Simulation summary

Task: estimate the LDA result for Cd2 Ga1 Li1 S4 (I$\bar{4}$2m) ((001) in-plane biaxial strain of +1.5%).
Answer: volume per atom 21.7 Å³/atom

Task: estimate the r2SCAN-L result for As1 Cd1 In1 S1 (R3m) (-0.75% [0001] uniaxial strain).
Answer: volume per atom 27.2 Å³/atom